HSE06+BSE gives BeO (I4/m) (+4.5% biaxial strain in the (001) plane, other dimensions held) a binding energy of the lowest Q = 0 exciton of 0.744 eV, a lowest optically allowed excitonic transition energy of 6.910 eV and a refractive index at 589 nm including excitonic effects of 1.705. When unstrained BeO (hexagonal, P63mc) is measured, the refractive index is 1.719 (293 K). When unstrained BeO (wurtzite, P63mc) is measured, the exciton binding energy is 175 meV. G0W0+BSE predicts that MgLa2GeO6 (R-3) (remark: doubtful) has a binding energy of the lowest Q = 0 exciton of 0.583 eV, a lowest optically allowed excitonic transition energy of 6.426 eV and a refractive index at 589 nm including excitonic effects of 2.064. HSE06+BSE predicts that YScO3 (yttrium orthoscandate) (R32) has a binding energy of the lowest Q = 0 exciton of 0.855 eV, a lowest optically allowed excitonic transition energy of 5.406 eV and a refractive index at 589 nm including excitonic effects of 2.104. HSE06+BSE gives BaBi2Al2O7 (R32) (+1.5% biaxial strain in the (0001) plane) a binding energy of the lowest Q = 0 exciton of 0.789 eV, a lowest optically allowed excitonic transition energy of 3.910 eV and a refractive index at 589 nm including excitonic effects of 2.010. HSE06+BSE predicts that BaB2SiO6 (R-3) has a binding energy of the lowest Q = 0 exciton of 1.190 eV and a refractive index at 589 nm including excitonic effects of 1.818. HSE06+BSE gives ScAl7N8 (P3m1) a binding energy of the lowest Q = 0 exciton of 0.448 eV, a lowest optically allowed excitonic transition energy of 3.817 eV and a refractive index at 589 nm including excitonic effects of 2.252. HSE06+BSE predicts that Ba2LaTaO6 (R-3) (remark: doubtful) has a binding energy of the lowest Q = 0 exciton of 0.672 eV and a refractive index at 589 nm including excitonic effects of 2.192. G0W0+BSE predicts that KCdPO4 (I-4) has a binding energy of the lowest Q = 0 exciton of 1.329 eV, a lowest optically allowed excitonic transition energy of 5.327 eV and a refractive index at 589 nm including excitonic effects of 1.558. HSE06+BSE predicts that β-cristobalite silicon(IV) oxide (I-42d) has a binding energy of the lowest Q = 0 exciton of 1.327 eV and a refractive index at 589 nm including excitonic effects of 1.535. When SiO2 (amorphous, fused quartz) is measured, the refractive index is 1.47 (approximate). When SiO2 (α-quartz, P3121) is measured, the exciton binding energy is 0.6 eV (single crystal, approximate, absorption edge minus first exciton peak). HSE06+BSE gives rock-salt RbI (Fm-3m) a binding energy of the lowest Q = 0 exciton of 0.676 eV, a lowest optically allowed excitonic transition energy of 4.249 eV and a refractive index at 589 nm including excitonic effects of 1.887. Experimentally, it has an exciton binding energy of 0.5 eV (from Wannier series, n=1 and 2 lines, optical exciton series) and a refractive index of 1.64. HSE06+BSE gives indium orthovanadate-III a binding energy of the lowest Q = 0 exciton of 1.428 eV, a lowest optically allowed excitonic transition energy of 3.358 eV and a refractive index at 589 nm including excitonic effects of 2.054. HSE06+BSE gives TaPO5 (P4/nmm) (at 5 GPa) a binding energy of the lowest Q = 0 exciton of 1.219 eV, a lowest optically allowed excitonic transition energy of 4.995 eV and a refractive index at 589 nm including excitonic effects of 2.102.